Calculated properties

## InSiO$_3$ [P-31m]
DFT (r2SCAN) results
valence-band separation E$_{v1}$ − E$_{v2}$: 0.83 eV

## Sr$_2$Pd$_3$Sb$_3$ [Immm]
r2SCAN+rVV10 results
ε$_2$^inter(0.5 eV): 33
ε$_2$^inter(0.75 eV): 25
ε$_2$^inter(1 eV): 17
ε$_2$^inter(1.25 eV): 15
ε$_2$^inter(1.5 eV): 14
ε$_2$^inter(2 eV): 11

## Ti$_2$FeRh$_2$CuAl$_2$ [P-4m2]
DFT (r2SCAN) results
titanium 3d occupation number per atom: 2.8
occupied Ti 3d band center relative to the Fermi level: -2.42 eV
iron 3d occupation number per atom: 6.9
occupied Fe 3d band center relative to the Fermi level: -1.84 eV
rhodium 4d occupation number per atom: 8.4
occupied Rh 4d band center relative to the Fermi level: -3.35 eV

## Y$_6$AsP$_2$S$_3$ [C2/m]
DFT (r2SCAN) results
bare intraband plasma frequency ħω_p: 4.71 eV
lowest principal unscreened plasma frequency: 4.40 eV
lowest bulk plasmon energy: 1.82 eV
width of the transparency window above the plasmon: 0.35 eV
solar energy absorption of an opaque layer: 48 %
visible transmittance T$_{vis}$ at a film thickness of 10 nm: 81 %